Task: estimate the DFT-r2SCAN result for S4TeZn5(312) surface [I-4].
Answer: surface energy 0.46 J/m²

Q: What does r2SCAN+rVV10 give for IrSiTe(331) surface [Fdd2] (remark: may be polar)?
A: The surface energy is 1.50 J/m².

Task: estimate the DFT-r2SCAN result for NaO4SiY(112) surface [Pnma].
Answer: surface energy 1.24 J/m²

Q: What does DFT-r2SCAN give for IrRuSn8(010) surface [C222]?
A: The surface energy is 0.67 J/m².

Q: What does DFT-r2SCAN give for IrLa4O7(20-3) surface [C2/m]?
A: The surface energy is 0.89 J/m².

Q: What does r2SCAN+rVV10 give for Ba4Bi4Ti(100) surface [P-43n]?
A: The surface energy is 0.66 J/m².

Task: estimate the DFT-r2SCAN result for the (120) surface of Cd4Te3Se [Pmn21].
Answer: surface energy 0.25 J/m²

Q: What does DFT-r2SCAN give for BaP4Rh2(001) surface [Fddd]?
A: The surface energy is 0.63 J/m².